First-principles data

When a neutral Nb vacancy (14-fold site) in Nb8Pd (I4/mmm) (27-atom cell, Pd-rich) is calculated with vdW-DF-cx (remark: doubtful: it includes the strain energy of another functional's geometry), the E_f is 3.37 eV.